Crystal, Symmetry, Method, Remark, Formation energy referenced to the I4/mmm phases of Pt₃Zn and Pt₃Ga [meV per atom]
Pt6ZnGa, Cmmm, HSE06, doubtful: the cell and its end members may not have kept one structure, -1.138